Simulation summary

## GaO4Sb(10-1) surface (space group P21/c)
r2SCAN results
surface formation energy: 1.30 J/m^2

## MgCdZn2Te4 (space group I-4)
r²SCAN+rVV10 results
total magnetic moment per atom: 0.00 μ_B/atom

## BaO6Ta4 (space group P4/mmm)
r2SCAN results
calculated bandgap energy: 0.00 eV

## E-phase NiSiTi(201) surface, spin polarisation off
r2SCAN results
WF: 4.18 eV